r2SCAN gives AlNiPt2Co2 [P4mm] a magnetization M of 0.7 μB per atom.
HSE06 predicts that TlLaO3 [P6_3/mmc] has a computed band-gap energy of 2.4 eV.
r2SCAN predicts that CoRbF6 [R-3m] (same cell size and shape as RbIrF6) (remark: doubtful: two programs disagree under PBEsol) has a maximum spin magnetic moment on a single atom of 1.462 μB.
PBEsol gives PtZn2Ga [P63/mmc] a formation energy of -0.4 eV/atom.
PBEsol gives Sc4ZnC2S [P-6m2] a formation energy of -0.9 eV/atom.
r2SCAN gives Ga3ZnSr2 [Pmm2] a formation energy of -0.5 eV/atom.
r2SCAN predicts that ordered In0.2Ga0.6Al0.2Sb [Imm2] has a lowest q = 0 optical phonon frequency ν_opt (minus sign if imaginary) of 39.99 cm^-1, an average lattice thermal conductivity at 300 K of 15.77 W/m·K and a directionally averaged lattice thermal conductivity at 300 K without isotope scattering of 15.97 W/m·K.
PBEsol gives SnSi3Ge3C [Cm] a polycrystalline longitudinal sound velocity of 5.640 km s⁻¹, a vt (polycrystal) of 3.134 km s⁻¹ and a Debye temperature derived from elastic moduli of 386.9 K.
HSE12s+SOC gives Zn7Rh [Fm-3m] a computed band-gap energy of 0.0 eV.
vdW-DF-cx predicts that ordered In0.8Al0.2P0.6Sb0.4 [Imm2] (under 4 GPa pressure) has a computed band-gap energy of 0.4 eV.
LDA gives In2AgLi [Fm-3m] a density of states within about 0.2 eV of the Fermi energy of 0.306 states/eV per atom and a Fermi velocity averaged over the Fermi surface of 12.63 10⁵ m/s.
r2SCAN predicts that GaB2NSb2 [P3m1] has a density of states within about 0.2 eV of the Fermi energy of 0.075 states/eV per atom.